Computed values

3C-SiC (F-43m), Cr on Si's site, 3C polytype, charge +1, spin 1/2, about D2d symmetry, nucleus: Si with 4 C at 1.88 to 1.90 Å, 3.1 Å from the atom with the most spin, mean of 8 alike
functional: DD-PBE0 on HSE06 geometries
remark: the isotropic part lacks core polarization
isotropic hyperfine interaction with the ²⁹Si nucleus: -24.4 MHz
anisotropic ²⁹Si hyperfine constant b (A∥ = a + 2b): -1.81 MHz

diamond cubic Si (Fd-3m), interstitial Ca, charge 0, spin 1, about C3v symmetry, nucleus: Si with 4 Si at 2.33 to 2.49 Å and 1 Ca at 2.82 Å, 2.82 Å from the atom with the most spin, mean of 3 alike
functional: HSE06
remark: probably depends on the cell's size; rough, as it's sensitive to the k-mesh; the isotropic part lacks core polarization
isotropic hyperfine interaction with the ²⁹Si nucleus: 0.28 MHz
anisotropic ²⁹Si hyperfine constant b (A∥ = a + 2b): -2.15 MHz

hafnon (HfSiO4), Ni_{Hf}, charge -2, spin 1, about C2v symmetry, nucleus: Si with 4 O at 1.61 to 1.64 Å, 3.45 Å from the atom with the most spin, mean of 2 alike
functional: r2SCAN on HSE06 geometries
remark: the isotropic part lacks core polarization
isotropic hyperfine interaction with the ²⁹Si nucleus: -3.36 MHz
anisotropic ²⁹Si hyperfine constant b (A∥ = a + 2b): -0.58 MHz

Si2N2O (Cmc21), Cr on Si's site, charge -1, spin 3/2, about C1 symmetry, nucleus: Si with 1 O at 1.62 Å and 3 N at 1.66 to 1.74 Å, 3.02 Å from the atom with the most spin
functional: HSE06
remark: the isotropic part lacks core polarization
isotropic hyperfine interaction with the ²⁹Si nucleus: -6.63 MHz
anisotropic ²⁹Si hyperfine constant b (A∥ = a + 2b): -0.61 MHz

HfO2 (Pca21), Si on Hf's site next to Y on Hf's site, charge 0, spin 1/2, about C1 symmetry, nucleus: Si with 4 O at 1.67 to 1.71 Å, part of the defect, 2.77 Å from the atom with the most spin
functional: DD-PBE0 on HSE06 geometries
remark: a lower, rearranged state exists; the electron may be partly the host's own; the isotropic part lacks core polarization
isotropic hyperfine interaction with the ²⁹Si nucleus: 2.18 MHz
anisotropic ²⁹Si hyperfine constant b (A∥ = a + 2b): -0.38 MHz

β-Si3N4 (P63/m), Hf on Si's site next to a vacancy of N, charge -2, spin 1/2, on the N site with 3 Si at a mean 1.74 Å, about Cs symmetry, nucleus: Si with 3 N at 1.80 to 1.82 Å, 2.62 Å from the atom with the most spin, mean of 2 alike
functional: PBEsol on HSE06 geometries
remark: the isotropic part lacks core polarization
isotropic hyperfine interaction with the ²⁹Si nucleus: 42.5 MHz
anisotropic ²⁹Si hyperfine constant b (A∥ = a + 2b): -4.53 MHz

zinc-blende SiGe, Hg_{Si}, an ordered alloy, charge 0, spin 1, about C3v symmetry, nucleus: Si with 4 Ge at 2.36 to 2.41 Å, 2.36 Å from the atom with the most spin, mean of 3 alike
functional: r2SCAN on HSE06 geometries
remark: the ground state is unsure; the isotropic part lacks core polarization
isotropic hyperfine interaction with the ²⁹Si nucleus: 2.10 MHz
anisotropic ²⁹Si hyperfine constant b (A∥ = a + 2b): -0.55 MHz

alpha-quartz SiO2, C_{Si}-Hf_{Si} pair, charge +1, spin 1/2, about C1 symmetry, nucleus: Si with 4 O at 1.61 to 1.62 Å, 3.94 Å from the atom with the most spin
functional: r2SCAN on HSE06 geometries
remark: the isotropic part lacks core polarization
isotropic hyperfine interaction with the ²⁹Si nucleus: 1.64 MHz
anisotropic ²⁹Si hyperfine constant b (A∥ = a + 2b): -0.23 MHz

ZrSiO4 (I4_1/amd, tetragonal), Al_{Si}-V_{O} pair, charge +2, spin 1/2, about C1 symmetry, nucleus: Si with 4 O at 1.61 to 1.68 Å, 3.31 Å from the atom with the most spin
functional: HSE06
remark: the isotropic part lacks core polarization
isotropic hyperfine interaction with the ²⁹Si nucleus: 1.19 MHz
anisotropic ²⁹Si hyperfine constant b (A∥ = a + 2b): -0.41 MHz

h-BN (P6_3/mmc, hexagonal), Be_{B}-Si_{B} pair, at the measured lattice, charge -1, spin 1/2, about C1 symmetry, nucleus: Si with 3 N at 1.66 to 1.70 Å, part of the defect and with the most spin
functional: HSE06
remark: this charge is never the stable one; the isotropic part lacks core polarization
isotropic hyperfine interaction with the ²⁹Si nucleus: -686 MHz
anisotropic ²⁹Si hyperfine constant b (A∥ = a + 2b): -57.9 MHz